First-principles data

We ran HSE06 (partly with r2SCAN force constants) + T-matrix and Boltzmann transport on sulfur substituting for arsenic (S_As) in B3 AlAs (charge state +1, free-carrier scattering neglected, defect concentration 1 × 10²⁰ cm⁻³) (remark: the same calculation in r2SCAN missed its lab check on dopants that give free carriers; the defect's scattering is probably a little low) and found that its phonon thermal conductivity degradation (T = 300 K) is 38 % and its added lattice thermal resistivity Δ(1/κL) at 300 K is 6.2 m K/kW.

We ran RPBE on Pd2 cluster on Cu(111) (lowest-energy isomer identified, without surface reaction) (remark: the same calculation in r2SCAN+rVV10 missed its lab check) and found that its −E_form per atom of the adsorbed cluster, relative to isolated adatoms (positive = stable) is 0.13 eV, its energy to remove one atom from the cluster as an isolated adatom is 0.26 eV and its binding energy per atom relative to free atoms (positive = bound) is 2.65 eV.

We ran RPBE-D3//r2SCAN+rVV10 on SiMe3F adsorbed on amorphous SiO2 with 4.1 OH per nm² (coverage 0.69 per nm², intact) (remark: the same calculation in r2SCAN+rVV10 missed its lab check; one small patch, and a learned potential made the glass; the surface is metastable, as it has a lower form) and found that its E_ads (negative for stable adsorption) is -0.83 eV.

When the Al–Cl scission step Al(C5H7O2)Cl* → Al(C5H7O2)* + Cl* (C5H7O2 = acetylacetonate) on Al/Ni-terminated NiAl(110) (acac: acetylacetonate) is calculated with harmonic transition-state theory on r2SCAN+rVV10//rev-vdW-DF2 (remark: the same calculation in rev-vdW-DF2 missed its lab check on barriers), the log10(kf/s⁻¹) at 200 °C is 6.8, the log10(kf/s⁻¹) at 300 °C is 7.9, the log10(kf/s⁻¹) at 400 °C is 8.6 and the 300 °C reverse rate constant per site at unit coverages, log10(k/s⁻¹) is 12.5.

We ran r2SCAN with HSE06 band edges on hydrogen substituting for oxygen (H_O) in Cu2O in Pn-3m, cubic (remark: this method missed its lab check on levels) and found that its ZPL for capture of a valence-band hole (initial charge state 0) is 1.14 eV, its reorganisation energy λ for hole capture by a centre of charge 0 is 0.17 eV, its average phonon energy for hole capture in charge state 0 is 66 meV, its classical barrier for nonradiative hole capture in charge state 0 is 1.35 eV and its photoluminescence linewidth at 300 K for recombination of a valence-band hole with the defect in charge state 0 is 0.27 eV.

When the Σ21 (4-21)[11-2] symmetric tilt grain boundary in diamond-cubic C is calculated with r2SCAN meta-GGA (remark: not checked against measurements), the Griffith work of fracture to the crystal's plain, relaxed surfaces is 5.89 J/m² and the work of separation of the perfect crystal along the grain boundary planes is 10.18 J/m².

When the fcc Al(111) / about 10 Å of melt-quenched TaN / fcc Al(111) junction (the lowest in energy of 3 small samples, listed from the bottom up, close-packed rows parallel, the two leads twinned) is calculated with PBEsol + Landauer transport (remark: the same calculation in r2SCAN missed its lab check on sharp joins of pure metals; a learned potential made the glass; the film is partly ordered), the specific resistance is 3.62 fΩ m², the mean electron reflectivity is 84.3 % and the areal Landauer conductance is 0.2330 ×10¹⁵ S/m².

When the gas-phase reaction CH3CH(CH3)CHC(CH3)CH3 → CH3C(CH3)CC(CH3)CH3 + H2 is calculated with r2SCAN-D4//PBE0-D3(BJ) (remark: not checked against measurements), the enthalpy change for the reaction at 298 K is 151.3 kJ/mol.

When zinc blende ZnO (fully relaxed cell) is calculated with HSE06 on r2SCAN+rVV10 geometries (remark: not checked against measurements), the VBM relative to wurtzite, aligned at the anions is 0.02 eV and the conduction band edge position relative to the wurtzite conduction band edge, aligned at the anions is -0.11 eV.

We ran r2SCAN ΔSCF on r2SCAN+rVV10 geometries on a surface O atom (bonded to 2 Hf, and to Si of the adsorbate; level with the adsorbate-free surface's top heavy atom) beside intact adsorbed SiCl4 on pristine monoclinic HfO2(-111) (adsorption density 0.76 nm⁻²) (remark: its lab check passed, but had no case like this; at best metastable, as a reacted form is lower) and found that its EB(O 1s) (adsorbate-free surface E_vac = 0, calibrated to one experimental line) is 535.88 eV, its O 1s binding energy shift relative to the substrate peak is 0.39 eV, its O 1s BE shift from the substrate line (initial-state part only) is -0.16 eV and its final-state term of ΔEB(O 1s) relative to the substrate peak is 0.55 eV.

We ran r2SCAN+rVV10 on calcium-doped tetragonal HfO2 (space group P42/nmc) with Ca on 6.25% of its cation sites and compensating vacancies on 3.12% of its O sites (εxx = εyy = +2% referred to the polar phase's (111) plane, this phase's own lowest-energy orientation, one SQS realization, Hf30Ca2O62) (remark: the tetragonal cell is distorted, and is tetragonal only on average) and found that its mean Bader charge on Ca atoms is 1.60 e, its mean Bader charge on Hf atoms is 2.73 e and its mean Bader charge on O atoms is -1.37 e.

When La on Ga's site in ZnInGaO4 in R3m (ordered model, neutral, 1e20 defects/cm³, averaged over directions) is calculated with PBEsol (partly with r2SCAN force constants) + T-matrix and Boltzmann transport (remark: the same calculation in r2SCAN missed its lab check; the real, disordered material conducts heat much less well; probably a little high, from the phonon mesh), the phonon thermal conductivity degradation (T = 300 K) is 24 % and the added lattice thermal resistivity Δ(1/κL) at 300 K is 14 m K/kW.

We ran r2SCAN meta-GGA on an O atom (bonded to 2 In and 2 Zn; 3.68 Å from the defect) at an O vacancy holding one H (charge -1; as H on metal; the missing O was bonded to 1 In and 2 Zn; nearest metals Zn at 1.8 Å, In at 2.1 Å, Zn at 2.8 Å, Zn at 2.8 Å and Zn at 3.0 Å) in amorphous 1:3:6 indium-gallium-zinc oxide (remark: such values missed their lab check; a learned potential made the glass; it may ionize in a larger cell; metals trap two of the electrons, and in HSE06 such forms are almost never as stable as charge +1) and found that its ¹⁷O QCC (C_Q) is 2.41 MHz and its η (EFG) is 0.78.

We ran LAK on Au2Ga in Cmc21 (r2SCAN structure, axes a < c < b) and found that its G/A (ballistic) across (001) is 0.283 ×10¹⁵ S/m², its G/A (ballistic) across (100) is 0.320 ×10¹⁵ S/m², its G/A (ballistic) across (010) is 0.297 ×10¹⁵ S/m², its G/A (ballistic) across (110) is 0.318 ×10¹⁵ S/m², its G/A (ballistic) across (101) is 0.312 ×10¹⁵ S/m² and its G/A (ballistic) across (011) is 0.288 ×10¹⁵ S/m².

We ran rev-vdW-DF2 on r2SCAN+rVV10 geometries on the reaction Si-H + HF → Si-F + H2 of one molecule with one Si-H bond in hydrogenated amorphous silicon carbide (a-SiC:H, 42 at.% H, Si40C44H60 cell) (cleavage of one 1.49 Å bond chosen for a low-lying transition state, the Si under attack having one H neighbor at 1.49 Å and three C at 1.85, 1.93 and 1.97 Å, the leaving H bonded to 1 Si) (remark: the same calculation in r2SCAN+rVV10 missed its lab check on reaction energies; the glass is a bond-switching model) and found that its reaction energy ΔE (from the isolated molecule and bare glass, byproduct released as gas, negative if favorable) is -1.32 eV.

We ran RPBE//rev-vdW-DF2 on dissociation of adsorbed CH3CH2CH2 into adsorbed CH3CH2CH and an adsorbed H atom on Si-terminated IrSi(011) (axes b < a < c) (remark: not checked against measurements) and found that its reaction energy for separately adsorbed reactants and products is 0.74 eV.

When the reaction Mo(PhEt)2* + O* → Mo(cyclo[C(CHCH3)CHCHCHCHCH])(PhEt)* + OH* on Mo(321) (PhEt: ethylbenzene) is calculated with rev-vdW-DF2 (remark: this method missed its lab check; the barrier may be too low, as DFT didn't follow the whole path), the E_act vs. separately adsorbed reactants is 1.41 eV.

We ran PBE0-D3(BJ)//ωB97X-D3(BJ) on the gas-phase dissociative electron attachment e⁻ + WF5(OSiMe3) → WF4(OSiMe3) + F⁻ (remark: not checked against measurements) and found that its thermodynamic threshold (T = 0 K) is 1.74 eV.

We ran r2SCAN ΔSCF on HSE06 geometries on a Si atom (bonded to 3 O at 1.55 to 1.56 Å; 5.0 Å from the defect's centre; 1.7 Å into the amorphous SiO2 from the interface) at an O vacancy with added H (charge +3; 1.2 Å into the amorphous InGaZnO4 from the interface) in a stack of amorphous SiO2/amorphous InGaZnO4 heterostructure (remark: atoms' shifts narrowly missed their lab check; one small model of the interface; includes a wider rearrangement of the stack; atoms move off their sites; the passivant doesn't stay bonded at the defect; a final state kept from drawing electrons into an empty level; the frozen core made Si's shifts 12% too large in test molecules) and found that its Si 2p binding energy shift relative to the average inside the defect-free amorphous SiO2 is 1.61 eV.

When a zirconium vacancy defect (Vac_Zr) in zircon-type ZrSiO4 (defect charge of -4) is calculated with r2SCAN meta-GGA (remark: such values missed their lab check; the frozen core may make Si's shifts 10 to 20% too large), the initial-state Si 2p core-level binding-energy shift relative to the perfect crystal, averaged over 2 atoms 3.0 Å from the defect center is -1.50 eV and the initial-state Si 2p core-level binding-energy shift relative to the perfect crystal, averaged over 2 atoms 3.7 Å from the defect center is -1.39 eV.

We ran a collision-limit estimate on ωB97M(2)//PBE0-D3(BJ) on the gas-phase reaction InMe2Cl → InMe2 + Cl (remark: not checked against measurements) and found that its upper limit of log10 k∞ (k∞ in s⁻¹) at 200 °C is -29.7, its upper limit of log10 k∞ (k∞ in s⁻¹) at 300 °C is -21.5 and its upper limit of log10 k∞ (k∞ in s⁻¹) at 400 °C is -15.8.

We ran r2SCAN+rVV10 on the band of the N-H stretch of hydrogen-bonded NH bonded to two Si (mixed with the N-H stretch of weakly hydrogen-bonded NH bonded to two Si; one mode per cell) at the reacting site after the step Mo(CO)6 → Mo(CO)5* + CO on NH2/NH-terminated β-Si3N4(0001) (6.0 NH2 nm⁻², 6.0 NH nm⁻²) (1.5 nm² supercell) (remark: not checked against measurements; the product may have lower forms) and found that its infrared intensity I⊥ (per cell, field perpendicular to the surface plane) is 19 km/mol.

When aqueous C6H6O2 (singlet, protonated at phenolic O ×2; ligand, in any protonation state: catecholate) is calculated with B3LYP-D4/C-PCM with no outer waters, the O–H bond length of the H with the most positive partial charge is 0.970 Å and the ZPE is 284.4 kJ/mol.

When the reaction O-H* + HfCp2Me2 → O-Hf(C5H5)Me2* + CpH (HfCp2Me2 = bis(cyclopentadienyl)dimethylhafnium) on amorphous Ta2O5 with 4.7 OH per nm² (1.27 nm² cell, gas at 10 Pa) is calculated with transition-state theory on rev-vdW-DF2//r2SCAN+rVV10 (remark: this method missed its lab check on sticking probabilities; one patch of a glass that a learned potential made; the slab has a lower form; with estimated vibrations), the base-10 logarithm of the per-site net rate in s⁻¹ at 150 °C, assuming no competing reactions is -5.1, the base-10 logarithm of the per-site net rate in s⁻¹ at 250 °C, assuming no competing reactions is -4.6, the base-10 logarithm of the per-site net rate in s⁻¹ at 350 °C, assuming no competing reactions is -4.2 and the base-10 logarithm of the per-site net rate in s⁻¹ at 450 °C, assuming no competing reactions is -3.9.